Calculated properties

compound  space group  case  observed  functional  remark  result
YScAlN3  P3m1  -  -  HSE  -  computed maximum gap around the Fermi energy 1.370 eV; computed HOMO-LUMO energy gap ΔEHL 1.370 eV
Ga6PAs5  P3m1  Be(Ga) (site 4 of 6), site fraction 1/18  -  MS2  doubtful: it includes the strain energy of another functional's geometry  energy of substitution 0.6 eV
AgHF2 (silver bifluoride)  R-3m  -  -  HSE06@PBE  -  computed maximum gap around the Fermi energy 3.702 eV; computed HOMO-LUMO energy gap ΔEHL 3.702 eV
TiSn2S4Se2  Cm  Cl(Se) (next to 1 Sn and 2 Ti), with 25% chlorine  -  GGA-PBE  doubtful  net spin magnetisation per cell 0.001 Bohr magnetons; largest single-site spin moment (m_max) 0.000 Bohr magnetons
O3-potassium chromium disulfide  -  neutral V(Cr), 28-site supercell, all Δμ = 0 relative to the elemental phases  -  optB88-vdW  doubtful: it includes the strain energy of another functional's geometry  E_form 4.0 eV
LiBiSeTe (100)  Pmn21  8.9 Å thin film  -  HSE06@PBE  -  computed band-gap energy 1.3 eV
WSSe  P-3m1  sheet, 1 layer  -  r²SCAN  doubtful  effective mass of electrons 0.35 m0
huanzalaite (magnesium tungstate)  -  (010) face, 17.3 Å thin film  -  r²SCAN  -  E_vac − E_VBM 7.3 eV
Mg2SnSiN4  I-4  -  -  PET-OMAD-S (machine-learned potential)  -  bulk modulus B 147 GPa
SbNbS4  P-6m2  W(Nb), with 14.3% tungsten  -  PBE+D3(BJ)  -  cell parameter a 3.406 Å; unit-cell parameter c 12.05 Å; average bond length at the dopant site (6 nearest neighbors) 2.443 Å; volume change per atom -0.245 %
Zr2Zn  I4/mmm  -  -  PET-MAD-S 1.6 (machine-learned potential)  -  average volume per atom 20 Å³/atom
NbMoWS6  P1  freestanding sheet, thickness 1 layer  -  PBE+D3(BJ)  -  energy of cleavage 0.6 J/m2
BaS2 (barium disulfide)  Cmcm  (001) face, 15.0 Å thin film  -  GGA-PBEsol  -  E_vac − E_VBM 3.8 eV
CoPtSi4 (11-20)  R-3m  7.7 Å thin film  -  GGA-PBEsol  -  nearest-neighbor distance averaged over all atoms 2.325 Å; film thickness (nucleus to nucleus) 6.017 Å; shortest interatomic contact 2.264 Å
Mg2GaAl3O8  P1  neutral O vacancy (site 7 of 8), 28-atom cell  -  GGA-PBEsol  doubtful: it relaxed to a cell whose proportions differ from the given one's by over 8%  computed maximum gap around the Fermi energy 2.421 eV; computed HOMO-LUMO energy gap ΔEHL 2.421 eV
NaCl-type cesium fluoride (110)  -  12.8 Å thin film  -  GGA-PBE  doubtful: it includes the strain energy of another functional's geometry  surface energy σ 0.2 J/m2
LiGe2N3  Cmc21  Al(Ge), site fraction 1/12  -  r²SCAN  -  net spin magnetisation per cell 1 Bohr magnetons; largest single-site spin moment (m_max) 0.539 Bohr magnetons
NaSnN  P63mc  Sb(Sn), with 25% antimony  -  r²SCAN  doubtful  net spin magnetisation per cell 0.111 Bohr magnetons; largest single-site spin moment (m_max) 0.045 Bohr magnetons
InAlO3  R32  -  -  r²SCAN  -  effective mass of electrons 0.29 m0
PbSnSe2  R-3m  -  -  GGA-PBEsol  -  cell parameter a 4.259 Å; unit-cell parameter c 20.89 Å; ρ 7.343 g/cm^3; nearest-neighbor distance averaged over all atoms 2.997 Å; shortest interatomic contact 2.980 Å
NaLiNb2O6  R3  neutral O vacancy (4-fold site), 40-atom cell, from the pure elements  -  MACE-MPA-0 (machine-learned potential)  -  E_form 4.3 eV
GaBAl2As2Sb2 (010)  Cm  10.0 Å thin film  -  GGA-PBEsol  -  E_vac − E_VBM 5.1 eV
4H-tin disulfide  -  freestanding sheet, 3 monolayers  SnS2 (P-3m1): electron affinity = 4.16 eV (single crystal, 300 K, slight surface contamination, possible band bending, XPS and IPES)  PBE+D3  -  electron affinity (EA) 5.3 eV
CoAgSn2  Pmn21  (010) surface, 13.8 Å film  -  WC  doubtful: it includes the strain energy of another functional's geometry  surface energy σ 0.9 J/m2